DFT results

Crystal	Symmetry	Case	Method	Result
LaBiO4	P2/c	-	HSE06+D3	E_f -2.05 eV/atom
RaNbO3	Cmcm	no spin	r2SCAN+rVV10	calculated E_gap 0.00 eV
Na3Mg2SbO6	C2/m	-	DFT (r2SCAN)	shear modulus G 76 GPa; Young's modulus 185 GPa
SrTh2(CN2)2N2	R-3m	-	DFT (r2SCAN)	cell volume per atom 16.7 Å3/atom